{"formula": "a shorted capacitor of polar (Pca21) Hf0.5Zr0.5O2 (001) between W(110) electrodes", "case": "8 cation planes thick, ordered alloy, bcc W strained to fit the film, abrupt single-domain model, polarization counted from cubic fluorite, with 1/2 O added for each outermost cation at its top interface", "xc": "PBEsol on r²SCAN+rVV10 geometries", "remark": "not checked against measurements; such voltages were far off in lab checks, mostly with the wrong sign", "built-in voltage (top electron barrier minus bottom, at zero displacement field) [V]": -0.19}